First-principles data

An In atom (bonded to 6 O; 3.38 Å from the defect) at an O vacancy holding two H (charge 0; as two H on metals; the missing O was bonded to 1 In and 2 Ga; nearest metals Ga at 1.6 Å, In at 2.2 Å, Ga at 2.5 Å, Zn at 2.9 Å and Ga at 3.6 Å) in low-density a-InGaZnO4 (ρ = 5.53 g/cm³) was studied in HSE06 on r²SCAN geometries (remark: such values missed their lab check, which had only other elements; a learned potential made the glass), where its ¹¹⁵In nuclear quadrupole coupling constant (C_Q) equals -155 MHz.